formula & symmetry & system & theory & remark & result \\
\hline
pristine Ru(0001) & - & reaction SiH2(NEt2)2 → SiH(NEt2)2* + H* (SiH2(NEt2)2 = bis(diethylamino)silane) at a full inhibitor layer of aniline (bound by aniline → C6H6N* + ½ H2; 1.9 per nm²), less one molecule per cell,, lateral cell area 1.57 nm², under 10 Pa of gas & transition-state theory on r2SCAN+rVV10 & not checked against measurements; from a constrained structure, not a true saddle; with estimated vibrations & log10 of the net rate per site in s⁻¹, ignoring competing reactions (150 °C) 4.3; log10 of the net rate per site in s⁻¹, ignoring competing reactions (250 °C) 4.2; log10 of the net rate per site in s⁻¹, ignoring competing reactions (350 °C) 4.2 \\
model SiOCH: methylated a-SiO$_{2}$, 2.8 Si-CH$_{3}$ nm⁻², 1.4 OH nm⁻² & - & reaction OH* + benzotriazole → C6H4N3* + H2O, lateral cell area 1.45 nm², under 10 Pa of gas & transition-state theory on rev-vdW-DF2//r2SCAN+rVV10 & this method missed its lab check on sticking probabilities; one patch of a glass that a learned potential made; the slab may have a lower form & Arrhenius activation energy of the reaction from the adsorbed state (250 °C) 1.35 eV; log10 of the rate constant of the reaction from the adsorbed state in s⁻¹ (250 °C) -1.4; log10 of the reverse rate constant in s⁻¹ (250 °C) 6.9; log10 of the reaction probability per collision (250 °C) -11.4 \\
asymmetric 48.6° grain boundary (2 -5 0)/(-14 -1 8) (Σ87) in fcc Ir & - & - & r2SCAN meta-GGA & - & radius of the largest interstitial hole, to the nearest nucleus 2.24 Å \\
cleavage of the Sc–O bond by aqueous OH⁻ in the Sc(OH)$_{2}$(H$_{2}$O)-OSc(OH)$_{2}$(H$_{2}$O) cluster model of Sc$_{2}$O$_{3}$ & - & hydrolysis reaction, 3 additional explicit waters, etchant concentration 1 mol/L & ωB97M-V/C-PCM//B3LYP-D4 & this method missed its lab check; includes the metal's uptake of water; the metal may hold too few waters; forms with a further bridge, which can be much lower, were left out & Gibbs energy of the reactant complex relative to the separated reactants (25 °C) -121.4 kJ/mol; Gibbs energy of the transition state relative to the separated reactants (Sc-O breaks, 25 °C) -69.3 kJ/mol; Gibbs energy of the product complex relative to the separated reactants (25 °C) -74.4 kJ/mol \\
reaction MoH2Cp2* → MoHCp2* + H* on Mo(110) precovered with 11.4 NH per nm² & - & surface cell area 1.75 nm² & rev-vdW-DF2 & this method missed its lab check on clean surfaces' barriers & energy of the transition state relative to the gas-phase reactant 1.01 eV \\
amorphous indium gallium zinc oxide with an atomic ratio of In:Ga:Zn = 1:3:6 & - & O atom (neighbours Zn at 1.91 Å (which has 3 O), Ga at 1.93 Å (4 O), Zn at 1.99 Å (4 O), Zn at 2.17 Å (4 O); 2.67 Å from the defect) at an O vacancy (charge 0; the missing O was bonded to 1 Ga and 3 Zn; nearest metals Zn at 1.5 Å, Ga at 1.5 Å, Zn at 2.0 Å, Zn at 2.3 Å and Zn at 3.4 Å) & r2SCAN meta-GGA & not checked against measurements; a learned potential made the glass; with the core hole its sign may differ & initial-state O 1s binding-energy shift (relative to its element's mean in the defect-free film) 0.32 eV; initial-state O 1s binding-energy shift (relative to the same atom without the defect) 0.48 eV \\
AlH$_{3}$ adsorbed on Al-terminated γ-TiAl(110) & - & - & detailed balance with unit sticking on r2SCAN+rVV10//rev-vdW-DF2 & the same calculation in rev-vdW-DF2 missed its lab check on binding energies; the slab's lower magnetic state isn't used & log10 of the desorption rate constant in s⁻¹ (200 °C) -7.4; log10 of the desorption rate constant in s⁻¹ (300 °C) -3.3; log10 of the desorption rate constant in s⁻¹ (400 °C) -0.4 \\
amorphous indium gallium zinc oxide with an atomic ratio of In:Ga:Zn = 2:1:1 & - & O atom (bonded to 2 In and 2 Ga; to 1 In and 2 Ga without the defect; 3.04 Å from the defect) at an O vacancy holding one H (charge +1; as H on metal; the missing O was bonded to 1 In, 1 Ga and 2 Zn; nearest metals In at 1.9 Å, Zn at 2.0 Å, Zn at 2.1 Å, Ga at 2.2 Å and Ga at 3.6 Å) & r2SCAN meta-GGA & such values missed their lab check; a learned potential made the glass & quadrupole coupling C_Q of ¹⁷O 4.04 MHz; field-gradient asymmetry η 0.53 \\
Σ5 (210)[001] symmetric tilt grain boundary in fluorite CoSi2 & - & - & r2SCAN + Landauer transport & this method missed its lab check on pure metals' clean boundaries; a lower structure may exist & specific resistance 4.65 fΩ m²; mean electron reflection probability 78.8 %; Landauer conductance per area 0.1693 ×10¹⁵ S/m² \\
V_O in a-InGaZnO$_{4}$ & - & model 2 (168 atoms/cell) & HSE06 (relaxed in HSE06) + transition-state theory with r2SCAN prefactors & a learned potential made the glass; not checked against measurements & log10 of the defect's diffusivity in cm²/s (charge +2, at 100 °C) -17.9; log10 of the defect's diffusivity in cm²/s (charge +2, at 200 °C) -14.5; log10 of the defect's diffusivity in cm²/s (charge +2, at 300 °C) -12.3; log10 of the defect's diffusivity in cm²/s (charge +2, at 400 °C) -10.7 \\
Be and Ti co-doped wurtzite GaN (8.33% and 8.33% of cation sites, respectively) & - & stress-free, Ga$_{40}$Be$_{4}$Ti$_{4}$N$_{48}$ SQS supercell, one configuration & r2SCAN+rVV10 & not checked against measurements & electromechanical coupling kt² 1.5 % \\
clean monoclinic HfO$_{2}$(-111) & - & ordered monolayer of the thiol C4H10S (R-SH → RS* + H*, R = butyl, H* on a surface anion), coverage 4.58 molecules nm⁻², 2 per surface cell & rev-vdW-DF2 & protons moved, so the layer isn't quite the equation's product & number of gauche bonds in the tails 0 per cell; mean number of bonds to the surface 1 per molecule; mean bond length from the molecule's S to the surface's Hf 2.71 Å \\
amorphous indium gallium zinc oxide with an atomic ratio of In:Ga:Zn = 3:2:1 & - & O atom (bonded to 2 In and 1 Ga; 3.47 Å from the defect) at interstitial H (charge -1; as a hydroxyl; nearest metals In at 2.6 Å, In at 2.7 Å, In at 2.9 Å, In at 2.9 Å and Ga at 3.2 Å) & r2SCAN meta-GGA & not checked against measurements; a learned potential made the glass; it may ionize in a larger cell; metals trap two of the electrons, and in HSE06 such forms are almost never as stable as charge +1; without the cell's charged background, about 0.2 eV higher per unit of positive charge; with the core hole its sign may differ & initial-state O 1s binding-energy shift (relative to its element's mean in the defect-free film) -0.71 eV; initial-state O 1s binding-energy shift (relative to the same atom without the defect) -0.12 eV \\
SiGe (space group F-43m) doped with 2.2×10²⁰ cm⁻³ Al occupying 0.926% of the Si sublattice & - & ordered alloy, neutral dopants in a periodic supercell, undoped r2SCAN lattice parameters, without SOC & LAK on r2SCAN geometries & not checked against measurements & energy of the conduction valley at L relative to the band edge (undoped host) 0.450 eV; change on doping in the energy of the conduction valley at L relative to the band edge 0.004 eV \\
COH* -> CO* + H* on PtSi(011) with Si termination, in the b < a < c setting & - & - & optB88-vdW//rev-vdW-DF2 & not checked against measurements; the surface itself rearranges & reaction energy (each species adsorbed separately) -1.13 eV \\
4H-SiC & - & Mg$_{\mathrm{Si}}$–v$_{\mathrm{C}}$, 4H polytype, charge +1, spin 1/2, on the hexagonal site of Si and the quasi-cubic site of C, about C1 symmetry, nucleus: C with 3 Si at 1.85 to 1.86 Å and 1 Mg at 2.21 Å, with the most spin & PBEsol on HSE06 geometries & - & isotropic ¹³C hyperfine coupling a 25.8 MHz; axial ¹³C hyperfine coupling b (A∥ = a + 2b) 33.3 MHz; net spin on the atom (in its Voronoi cell) 0.358 electrons \\
α-Al$_{2}$O$_{3}$ & R-3c & Sc$_{\mathrm{Al}}$ defect, neutral defects, 1 × 10²⁰ cm⁻³, directionally averaged & r2SCAN + T-matrix and Boltzmann transport & this method missed its lab check & lattice thermal conductivity at 300 K (with only the defect's mass change) 38.0 W/(m K); lattice thermal conductivity at 300 K (with only the defect's force-constant change) 36.0 W/(m K) \\
H-terminated Si$_{0.5}$Ge$_{0.5}$(001)-(2×1) at the in-plane lattice parameter of Si (−2.0% strain) & - & reaction Si3H8(g) + H* → SiH3* + Si2H6(g) (exchange with a surface group; the molecule's Si atom gives one of its own H atoms to the leaving group, and takes the surface's) at a surface Si atom, 2.36 nm² surface cell & transition-state theory on ωB97M-V//r2SCAN+rVV10 & not checked against measurements; a higher saddle may lie on the way; one random arrangement of the alloy & log10 of the rate of crossing the barrier in s⁻¹ (from the gas at 1 Torr, per free site, 400 °C) -9.8; log10 of the rate of crossing the barrier in s⁻¹ (from the gas at 1 Torr, per free site, 600 °C) -7.2; log10 of the rate of crossing the barrier in s⁻¹ (from the gas at 1 Torr, per free site, 800 °C) -5.5; log10 of the rate of crossing the barrier in s⁻¹ (from the gas at 1 Torr, per free site, 1000 °C) -4.3; log10 of the rate constant of crossing the barrier in s⁻¹ (from the adsorbed state, 400 °C) -2.1; log10 of the rate constant of crossing the barrier in s⁻¹ (from the adsorbed state, 600 °C) 1.3 \\
pristine Cu(111) & - & one impact of a neutral 50 eV Ar atom, at normal incidence, aiming point 0.1 Å from the highest Cu atom, line of incidence 0.10 Å from surface Cu and 1.36 Å from Cu at a depth of 2.1 Å, substrate at 0 K & PBEsol on r2SCAN geometries & not checked against measurements; a longer run might end differently; one trajectory, not a mean; too near zero to tell its sign & lasting energy change (of the relaxed slab and whatever left it, at rest, over the untouched slab and the free projectile) 0.06 eV \\
cleavage of the Ge–O bond by H$_{2}$O$_{2}$ (O–O bond retained) in water for the Ge(OH)$_{3}$-OGeH$_{3}$ cluster model of GeO$_{2}$ & - & with 3 extra explicit water molecules and 1 M etchant, via an associative route & ωB97M-V/SMD//B3LYP-D4 & this method missed its lab check; the change with temperature is unreliable & Gibbs energy barrier at 80 °C (largest rise from the reactants or any minimum reached first) 67.6 kJ/mol; log10 of the Eyring rate per bond in s⁻¹ (80 °C, 1 mol/L of etchant) 2.9 \\
gas-phase reaction Ru(chd)(CO)2 + Si(OH)3(Si(OH)3) → Ru(Si(OH)3)2(chd)(CO)2 & - & second reactant: a molecular model of an oxygen vacancy, which is an Si-Si bond; surface modeled: silica; chd: 1,3-cyclohexadiene & ωB97X-D3(BJ) & - & reaction entropy at 298 K and 1 bar -229.3 J/(mol K); zero-point contribution to the reaction enthalpy 12.9 kJ/mol \\
amorphous indium gallium zinc oxide with an atomic ratio of In:Ga:Zn = 3:1:2 & - & Zn atom (bonded to 4 O; 3.61 Å from the defect) at interstitial H (charge -1; as H on metal; nearest metals Zn at 1.7 Å, In at 2.0 Å, Ga at 2.9 Å, Zn at 2.9 Å and Zn at 3.2 Å) & r2SCAN meta-GGA & such values missed their lab check; a learned potential made the glass; usually not the lowest form at this charge & quadrupole coupling C_Q of ⁶⁷Zn -25.5 MHz; field-gradient asymmetry η 0.55 \\
(110)-oriented silicon with hydrogen surface termination outside the reaction site & - & band of the Si-Cl stretch of Cl bonded to Si (mixed with the motion of the slab's own bonds; one mode per cell) at the reacting site after the step SiH3Cl(g) → SiH3* + Cl* (at two bonded surface atoms (bare Si and bare Si)), cell area 1.3 nm² & r2SCAN+rVV10 & the product may have lower forms & harmonic wavenumber 502 cm-1 \\
reaction Zr(N(CH3)2)* → Zr* + N(CH3)2* on Si-terminated ZrSi2(021) (axes c < a < b) & - & - & harmonic transition-state theory on rev-vdW-DF2 & this method missed its lab check on barriers; the barrier may be too low, as DFT didn't follow the whole path & log10 of the forward rate constant in s⁻¹ (200 °C) -3.4; log10 of the forward rate constant in s⁻¹ (300 °C) -0.8; log10 of the forward rate constant in s⁻¹ (400 °C) 1.0; log10 of the backward rate constant in s⁻¹ (300 °C, per site at unit coverages) 1.9 \\